DFT results

With r2SCAN+D3(BJ), we obtain for V5S4Se6 (P3m1) (-2.4% uniaxial strain parallel to [1-100]) a lattice constant a of 3.210 Å, a lattice constant c of 30.35 Å, a density of 5.180 g/cm³, a mean distance to the nearest neighbour of 2.379 Å, a shortest distance from Se to its first shell of neighbours of 2.438 Å and a longest distance from Se to its first shell of neighbours of 2.477 Å.
Calculations on CaCoSb2 (P4/nmm) (under 8 GPa pressure) with OFR2 yield a net moment of 0.14 μB/atom.
Calculations on YCrRh6 (P4/mmm) with DFT (r2SCAN) yield a density of states within about 0.2 eV of the Fermi level of 0.809 states/eV per atom, a shear modulus (Hill average) of 110.5 GPa, a Young's modulus (Hill average) of 282.5 GPa, an elastic constant C11 of 334.3 GPa, an elastic constant C12 of 166.3 GPa and an elastic constant C13 of 151.7 GPa.
Calculations on Y4Ir7Si6 (Im-3m) with hybrid DFT (HSE06) yield a calculated band gap of 0.00 eV.
With DFT-PBEsol, we obtain for V5Fe (Cmmm) a volume of 12.3 Å³/atom.
Calculations on MnB4 (Immm) (sheared by +1.5% between the [001] and [100] axes) with SevenNet-l3i5 (machine-learned potential) yield an energy relative to the unstrained cell of 0.843 meV/atom and a shear stress of 2.443 GPa.
With HISS, we obtain for SrCa3Ag4 (P3m1) a volume of 34.0 Å³/atom.
Calculations on NaCuMnSe2 (Cm) with PBEsol+DMFT yield a largest lasting moment of a d shell in the paramagnet of 4.748 μB and a largest instantaneous moment of a d shell of 4.775 μB.
With DFT (LDA), we obtain for Ti4Pt5Pd (P4/mmm) (remark: doubtful: it includes the strain energy of another functional's geometry) an energy of formation of -0.80 eV/atom.
Calculations on V3Cr3Ge2 (Pmm2) with PET-OMat-S (machine-learned potential) (remark: without LO-TO splitting) yield a top optical phonon of 321 cm-1.
Calculations on USb2 (P4/nmm) with PBEsol+U yield a net moment of 0.00 μB/atom.
Calculations on RhPdIn2 (Pm-3m) with DFT-PBEsol (remark: doubtful) yield an energy relative to the Fm-3m order of -10.80 meV/atom.
Calculations on Ta3Nb4Fe (P4/mmm) (spin-paired calculation) with WC yield a density of states within about 0.4 eV of the Fermi level of 1.082 states/eV per atom.
With DFT-PBEsol, we obtain for PbLaAlS4 (P21/m) (on the lattice of BaLaAlS4) (remark: doubtful) a hole mass (harmonic mean over directions) of 0.816 m_e.
Calculations on BaMgC2N4 (R-3m) with DFT-PBEsol yield a calculated smallest direct gap of 2.476 eV.
Calculations on V2PdAuS4 (P312) (+1% uniaxial strain parallel to [0001]) with MVS yield a density of states within about 0.4 eV of the Fermi level of 0.485 states/eV per atom.